Compound  Symmetry  Method  Intraband plasma frequency [eV]  v$_F$,rms [×10⁵ m/s]  ρλ [×10⁻¹⁶ Ω m²]  Lowest Drude plasma frequency [eV]  ω$_p$,max [eV]  Resistivity × MFP along the best axis [×10⁻¹⁶ Ω m²]
ZrNb4Ir5  P4/mmm  DFT (r2SCAN)  6.80  6.02  6.95  6.24  7.05  6.21
Ba$_2$Pt  P4$_2$/mnm  DFT (r2SCAN)  2.08  4.60  53.1  2.02  2.12  51.1